Calculated properties

Compound	Case	Theory	Remark	Calculated mean energy of the lowest minority-spin impurity band in the gap (above the valence band edge) [eV]	Calculated bottom of the lowest minority-spin impurity band in the gap (above the valence band edge) [eV]	Calculated top of the lowest minority-spin impurity band in the gap (above the valence band edge) [eV]	Filling fraction of the lowest-lying minority-spin impurity band within the gap [%]	Share on In of the lowest minority-spin impurity band in the gap [%]	Neighbor-atom character around In of the lowest in-gap impurity band in the minority-spin channel [%]
heavily indium-doped 3C-SiC (F-43m, doping concentration 1.5×10²¹ cm⁻³, 3.12% C-site substitution)	periodic array of neutral dopants, at the undoped r2SCAN lattice, no spin-orbit coupling	r²SCAN	not checked against measurements	1.55	1.41	1.88	99	30	26